| crystal | symmetry | case | theory | remark | result |
|---|---|---|---|---|---|
| clean InP(110) | - | etch step COF2(g) → COF (on 1 P) + F (on 1 In) (COF2 breaking its C-F bond), lateral cell area of 1.47 nm² | r²SCAN+rVV10 | not checked against measurements | reaction energy referenced to the separated reactants -1.10 eV |
| amorphous SiO2 surface bearing 4.1 OH groups per nm² | - | reaction O-H* + O-ZnCl* → (O)2Zn* + HCl (later ligand exchange; following O-H* + ZnCl2 → O-ZnCl* + HCl; the grafted Zn is bonded to one O and one OH of the surface), 1.45 nm² slab cell | HSE06-D3(BJ)//r²SCAN+rVV10 | r2SCAN+rVV10 missed its lab check on barriers; a lower path may exist; may be largely strain; one patch of a glass that a learned potential made; the saddle may be that of another motion | forward reaction barrier, Ea,fwd 1.67 eV; barrier for the back reaction of the adsorbed products 0.18 eV; max(Ej − Ei) over all states i and later states j of the reaction path, including the desorbed state 2.02 eV |
| clean GaN(10-10) | - | Cl atom (bonded to Ta, and to Ga of the surface; one of 4 alike) of intact adsorbed TaCl5, surface concentration Γ = 1.01 nm⁻² | r²SCAN on r²SCAN+rVV10 geometries | partly dissociated, with a bond stretched by over 18% | Bader charge on Cl in the ground state -0.58 e; Bader charge on core-ionised Cl, counting the hole's positive charge 0.04 e; Bader electrons gained by the adsorbate upon core-hole creation (overestimates the charge transfer) 0.28; highest minus lowest initial-state Cl 2p3/2 core-level shift (CLS) among like atoms 0.07 eV |
| amorphous Ga-Zn oxide (Ga:Zn = 1:5) | - | O atom (bonded to 1 Ga and 3 Zn; 2.49 Å from the defect) (the lower in shift of 2 such) at an O vacancy holding one H (charge +1; as H on metal; the missing O was bonded to 5 Zn; nearest metals Zn at 1.9 Å, Zn at 2.3 Å, Zn at 2.3 Å, Zn at 2.4 Å and Zn at 2.7 Å) | r²SCAN | not checked against measurements; a learned potential made the glass; without the cell's charged background, about 0.2 eV higher per unit of positive charge; with the core hole its sign may differ | initial-state contribution to the O 1s binding energy shift from the average over O atoms in the defect-free film 0.28 eV; O 1s binding energy shift in the initial-state approximation, relative to the same atom without the defect -0.14 eV |
| amorphous In-Ga oxide (In:Ga = 1:2) | - | In atom (bonded to 5 O at 2.09 to 2.18 Å), defect-free, quenched sample 5 | HSE06 on r²SCAN geometries | such values missed their lab check, which had only other elements; a learned potential made the glass | QCC C_Q for In-115 187 MHz |
| a single W adatom on Mo(211) | - | - | r²SCAN+rVV10 | the adatom is metastable, as it's lower once it enters or rearranges the surface; the slab's magnetism may be an artefact | d_min(adatom–Mo) at the lowest-energy adsorption site 2.39 angstrom; vertical distance above the outermost atom of the clean surface, at the minimum-energy site 1.08 angstrom; QTAIM (Bader) charge at the minimum-energy site -0.29 e; abs(ms) of the adatom from Hirshfeld partitioning, lowest-energy adsorption site 0.01 μ_B |
| Ga on Si's site near the interface of amorphous SiO2 on amorphous InGaZnO4 | - | 1.3 Å into the amorphous SiO2 from interface 1, at a site bonded to 4 O | HSE06 | one site in one model; a metastable level; involves a charge at which the stack's own anions bond to each other; this method missed its lab check; includes rebonding | ΔQ (+1/0) 9.8 amu^½ Å |
| reaction Al(CH3)* → Al* + CH3* on Al-terminated Al3Ti(110) precovered with 10.7 C per nm² | - | simulation cell of 1.4 nm² in the surface plane | harmonic transition-state theory on rev-vdW-DF2 | this method missed its lab check on clean surfaces' barriers; the surface itself rearranges; the layer rearranges into a lower form than its reference; the layer has a lower arrangement that the search missed; the saddle has no imaginary mode on a rigid slab; may include a further rebuilding of the surface | log10 of the reverse reaction rate per site in s⁻¹ at unit coverages and 300 °C 5.1 |
| reaction Ru(tmm)(CO)3* → Ru(tmm)(CO)2* + CO* on Ru(0001) precovered with 7.5 CO per nm² | - | 1.59 nm² cell, tmm: trimethylenemethane | RPBE//rev-vdW-DF2 | an earlier saddle may be higher; the clean surface's value is doubtful | change in transition-state energy from the clean surface, with both energies relative to the gas 2.26 eV |
| indium gallium oxide (amorphous, 2 In per 1 Ga) | - | O atom (bonded to 2 In and 1 Ga; 3.37 Å from the defect) at an O vacancy holding one H (charge +1; as H on metal; the missing O was bonded to 2 In and 2 Ga; nearest metals Ga at 2.0 Å, In at 2.0 Å, In at 2.2 Å, Ga at 2.5 Å and Ga at 3.7 Å) | LAK on r²SCAN geometries | such values missed their lab check; a learned potential made the glass | ¹⁷O quadrupolar coupling constant C_Q 4.54 MHz |
| single Sn adatom at a close-packed step of fcc Co(100) | - | - | RPBE | - | step attachment energy at the ascending step edge, relative to the terrace (negative if bound to the step) -0.372 eV |
| Ti2CN | I41/amd, no. 141 | vacancy-mediated Cd diffusion, ordered alloy, substitutional on the Ti site, paired with a Ti vacancy | optB86b-vdW on r²SCAN geometries | the same calculation in r2SCAN missed its lab check; diffusion in real samples may be far faster | Ea for diffusion, equilibrium cv, vs. bulk Ti 9.96 eV |
| zinc-blende GaAs | F-43m | Si on As's site next to Si on As's site, charge -1, spin 1/2, about C2v symmetry, nucleus: As with 4 Ga at 2.45 to 2.49 Å, 4.01 Å from the atom with the most spin, mean of 2 alike | DD-PBE0 on HSE06 geometries | probably depends on the cell's size; the isotropic part lacks core polarization | isotropic hyperfine coupling to arsenic-75 13.8 MHz; ⁷⁵As anisotropic hyperfine constant b (A∥ = a + 2b) 17.4 MHz |
| monolayer of Al2SeTe2 adopting the α-In2Se3 structure, layer sequence Te–Al–Te–Al–Se from top to bottom | - | switched polar state on its own relaxed lattice, vs. the polar state with its 4-fold metal below | r²SCAN+rVV10 | not checked against measurements | E − E_polar 81.71 meV per 5-atom cell |
| m-zirconium(IV) oxide | - | complex of a substitutional Ga impurity at the Zr site and a substitutional Nb impurity at the Zr site, q = 0 | r²SCAN | such values missed their lab check | initial-state O 1s core-level binding-energy shift relative to the perfect crystal (single atom 3.0 Å from the defect center, lower value of the 2 inequivalent sites at that distance) -0.11 eV; initial-state O 1s core-level binding energy shift relative to the pristine crystal for an atom 3.0 Å from the defect center (higher value of 2 inequivalent site types at that distance) 0.36 eV; initial-state O 1s core-level binding-energy shift relative to the perfect crystal (single atom 3.2 Å from the defect center, lower value of the 2 inequivalent sites at that distance) -0.15 eV; initial-state O 1s core-level binding energy shift relative to the pristine crystal for an atom 3.2 Å from the defect center (higher value of 2 inequivalent site types at that distance) 0.13 eV; initial-state O 1s core-level binding-energy shift relative to the perfect crystal (single atom 3.8 Å from the defect center, lower value of the 2 inequivalent sites at that distance) -0.17 eV; initial-state O 1s core-level binding energy shift relative to the pristine crystal for an atom 3.8 Å from the defect center (higher value of 2 inequivalent site types at that distance) 0.23 eV |
| ScAl | Pm-3m, no. 221 | substitutional Re impurity at the Al site, chemical potentials bounded by the elemental phases or spontaneous vacancy formation, competing compounds not considered | PBEsol on r²SCAN geometries | not checked against measurements | heat of solution of bulk rhenium at the Sc-rich limit -0.96 eV; heat of solution of bulk rhenium at the Al-rich limit -0.03 eV |